Vacancy-assisted Sb migration in hexagonal titanium (P6_3/mmc, No. 194) (substituting for Ti, as a complex with a vacant Ti site) was studied in PBEsol on r²SCAN geometries (remark: not checked against measurements), where its activation energy for migration within the (001) plane equals 0.70 eV, its upper limit on the migration energy for diffusion in all three dimensions equals 0.99 eV, its highest transition-state energy among the impurity hops, referenced to the ground-state impurity–vacancy complex equals 0.70 eV and its impurity–vacancy binding energy (positive if attractive) equals 0.25 eV.
Within PBEsol on r²SCAN geometries, vacancy-assisted Sn migration in trigonal diniobium nitride (P-31m, No. 162) (substituting for Nb, as a complex with a vacant Nb site) (remark: not checked against measurements; activation energies built on it missed their lab check) is found to have an activation energy for migration within the (001) plane of 3.56 eV, an upper limit on the migration energy for diffusion in all three dimensions of 3.90 eV and a highest transition-state energy among the impurity hops, referenced to the ground-state impurity–vacancy complex of 1.09 eV.
Nb interstitial migration in hexagonal N6Ta5 (P6_3/mcm, No. 193) was studied in optB86b-vdW on r²SCAN geometries (remark: not checked against measurements; may be a little too low, as the path may rely on the cell's periodic images), where its activation energy for migration within the (001) plane equals 4.23 eV, its upper limit on the migration energy for diffusion in all three dimensions equals 6.56 eV and its dissolution energy of Nb at the rate-limiting saddle point (reference: bulk niobium) equals 5.40 eV.
Au migration by the interstitial mechanism in ZrB2 (P6/mmm) was studied in r²SCAN (remark: not checked against measurements; a lower path may be missing), where its activation energy for migration within the (001) plane equals 4.91 eV, its upper limit on the migration energy for diffusion in all three dimensions equals 5.13 eV and its interstitial migration energy Em along a path that never takes a substitutional site equals 0.37 eV.
Within RPBE, diffusion of the O interstitial or interstitialcy along the Σ7 (21-30) twin boundary in WC-type TaN (remark: not checked against measurements) is found to have an Em along [0001] of 1.38 eV, an Em along [4-510] of 4.22 eV, a minimum migration barrier over directions, relative to the bulk value of -2.38 eV and a migration barrier in the easiest direction minus the bulk's, plus the segregation energy of -6.02 eV.
Within r²SCAN, diffusion of the pair of substitutional Zr and a vacancy on Si sites in bulk C11b WSi2 (remark: not checked against measurements) is found to have an E_mig of 1.76 eV.
Within PBEsol on r²SCAN geometries, vacancy-assisted K migration in tetragonal copper dialuminide (I4/mcm, No. 140) (substituting for Al, as a complex with a vacant Al site) (remark: not checked against measurements; activation energies built on it missed their lab check) is found to have an Em along [001] of 2.04 eV, an upper limit on the migration energy for diffusion in all three dimensions of 2.07 eV and a highest transition-state energy among the impurity hops, referenced to the ground-state impurity–vacancy complex of 1.95 eV.
Within r²SCAN, Mo_Si-V_Si pair in tetragonal molybdenum disilicide (I4/mmm, No. 139) (remark: this method missed its lab check on diffusion in compounds; a lower path may exist; uses lower magnetic states in which it wasn't relaxed) is found to have a migration energy along the c axis of 3.23 eV.
Vacancy-assisted Ta migration in cubic tungsten (Pm-3n, No. 223) (substituting for W, as a complex with a vacant W site) was studied in r²SCAN (remark: not checked against measurements), where its Em along [100] equals 3.28 eV, its upper limit on the migration energy for diffusion in all three dimensions equals 3.40 eV, its highest transition-state energy among the impurity hops, referenced to the ground-state impurity–vacancy complex equals 1.20 eV and its impurity–vacancy binding energy (positive if attractive) equals 0.13 eV.
Within RPBE, diffusion of the interstitial B along the coincidence interface of Al3Sc(111) with O-terminated α-quartz SiO2(0001) (matched at 3:4 surface cells, rotated by 30°, SiO2 strained by 1.7% and 1.7%) (remark: the same calculation in r2SCAN missed its lab check; an idealized interface; some host atoms leave their sites in the lowest form; may depend on the cell's width; depends on the coverage, as the displaced atoms near their own image; a lower structure may exist) is found to have an Em along [10-1] of 1.65 eV, an Em along [-12-1] of 1.65 eV, a minimum migration barrier over directions, relative to the bulk value of 0.08 eV and a migration barrier in the easiest direction minus the bulk's, plus the segregation energy of -1.71 eV.
Within PBEsol on r²SCAN geometries, Ag migration by the interstitial mechanism in RhSi (Pnma) (axes b < a < c) (remark: not checked against measurements) is found to have an Em along [010] of 0.74 eV, an activation energy for migration within the (100) plane of 1.38 eV, a migration barrier in all three dimensions of 1.62 eV, a dissolution energy of Ag at the rate-limiting saddle point (reference: bulk silver) of 4.83 eV, an energy of the true interstitial relative to the lowest-energy configuration, in which it occupies a host site of 0.74 eV and an interstitial migration energy Em along a path that never takes a substitutional site of 2.07 eV.
Within r²SCAN, He interstitial migration in zinc blende gallium(III) phosphide (path: the lowest for long-range travel, charge 0) (remark: not checked against measurements) is found to have an E_mig of 0.78 eV, a migration volume ΔVm = ∂Em/∂P of 2.5 Å3, a rate of change of the diffusion barrier with equibiaxial tensile strain in the (001) plane of -15 meV/%, a (∂Em/∂ε)_min over orientations, uniaxial stress along [110], tension positive of -27 meV/% and a largest (most positive) strain coefficient of the migration energy among orientations, under uniaxial tension along [110] of 12 meV/%.
Sc migration by the vacancy mechanism in Ta2AlC (P63/mmc) (starting from Sc on Al's site and a vacancy of Al, whose lowest pair has Sc moved to Ta's site) was studied in optB86b-vdW on r²SCAN geometries (remark: not checked against measurements; activation energies built on it missed their lab check), where its activation energy for migration within the (001) plane equals 1.08 eV and its highest transition-state energy among the impurity hops, referenced to the ground-state impurity–vacancy complex equals 1.08 eV.
Vacancy-assisted Bi migration in cubic AlMo3 (Pm-3n, No. 223) (substituting for Mo, as a complex with a vacant Mo site) was studied in RPBE on r²SCAN geometries (remark: not checked against measurements; an upper bound; activation energies built on it missed their lab check), where its migration barrier in all three dimensions equals 4.13 eV and its highest transition-state energy among the impurity hops, referenced to the ground-state impurity–vacancy complex equals 3.16 eV.
Within r²SCAN, Na interstitial migration in cubic trinickel silicide (Pm-3m, No. 221) (remark: not checked against measurements) is found to have a migration barrier in all three dimensions of 1.67 eV and a dissolution energy of Na at the rate-limiting saddle point (reference: bulk sodium) of 7.87 eV.
diffusion of the pair of substitutional Cl and a vacancy on Ru sites along the coincidence interface of RuAl(110) with O-terminated α-quartz SiO2(0001) (commensurate 10:6 interface supercell, rotated 0°, SiO2 strained 1.1%/-1%) was studied in RPBE (remark: the same calculation in r2SCAN missed its lab check; an idealized interface; not relaxed in its magnetic state; a lower path may exist; the interface was relaxed in a higher electronic state), where its Em along [1-10] equals 3.45 eV, its minimum migration barrier over directions, relative to the bulk value equals 1.30 eV and its migration barrier in the easiest direction minus the bulk's, plus the segregation energy equals -5.69 eV.
Vacancy-assisted Nb migration in orthorhombic molybdenum mononitride (Pnma, No. 62) (replacing molybdenum, paired with a molybdenum vacancy, with b < c < a) was studied in RPBE on r²SCAN geometries (remark: not checked against measurements; the perfect host can distort, which makes this less sure; activation energies built on it missed their lab check), where its Em along [010] equals 2.89 eV, its upper limit on the migration energy for diffusion in all three dimensions equals 2.89 eV and its highest transition-state energy among the impurity hops, referenced to the ground-state impurity–vacancy complex equals 2.48 eV.
Diffusion of the Zn_Al-V_Al complex in zinc blende aluminum arsenide (path: the lowest for long-range travel, charge -4) was studied in r²SCAN (remark: the pair may not be bound; not checked against measurements), where its E_mig equals 1.76 eV.
Within RPBE on r²SCAN geometries, vacancy-assisted Ir migration in hexagonal niobium mononitride (P-6m2, No. 187) (substituting for N, as a complex with a vacant N site) (remark: not checked against measurements; activation energies built on it missed their lab check) is found to have an activation energy for migration within the (001) plane of 3.14 eV, an upper limit on the migration energy for diffusion in all three dimensions of 3.74 eV and a highest transition-state energy among the impurity hops, referenced to the ground-state impurity–vacancy complex of 3.14 eV.
Li interstitial migration in tetragonal iridium dioxide (P4_2/mnm, No. 136) was studied in RPBE on r²SCAN geometries (remark: not checked against measurements), where its Em along [001] equals 0.20 eV, its migration barrier in all three dimensions equals 1.91 eV and its dissolution energy of Li at the rate-limiting saddle point (reference: bulk lithium) equals -0.93 eV.
diffusion of the O self-interstitial along the (120) twin boundary in monoclinic HfO2 (charge -2) was studied in HSE (remark: the same calculation in r2SCAN missed its lab check; no finite-size charge correction; may depend on the cell's width), where its migration barrier in the plane, perpendicular to [001] equals 1.41 eV and its minimum migration barrier over directions, relative to the bulk value equals 0.08 eV.
Ag interstitial migration in hexagonal titanium silicocarbide (P6_3/mmc, No. 194) was studied in r²SCAN (remark: not checked against measurements), where its activation energy for migration within the (001) plane equals 0.07 eV and its dissolution energy of Ag at the rate-limiting saddle point (reference: bulk silver) equals 2.25 eV.
Within r²SCAN, vacancy-assisted Ge migration in hexagonal rhenium (P6_3/mmc, No. 194) (substituting for Re, as a complex with a vacant Re site) (remark: not checked against measurements) is found to have a migration barrier in all three dimensions of 1.76 eV, a highest transition-state energy among the impurity hops, referenced to the ground-state impurity–vacancy complex of 0.86 eV and an impurity–vacancy binding energy (positive if attractive) of 0.38 eV.
Within GGA-PBEsol, diffusion of the interstitial F along the coincidence interface of RuAl(110) with Ti-terminated TiN(111) (matched at 13:21 surface cells, rotated by 11.3°, TiN strained by 1.7% and -1.2%) (remark: the same calculation in r2SCAN missed its lab check; an idealized interface) is found to have an Em along [001] of 1.51 eV, an Em along [1-10] of 1.86 eV, a minimum migration barrier over directions, relative to the bulk value of 1.40 eV and a migration barrier in the easiest direction minus the bulk's, plus the segregation energy of -1.75 eV.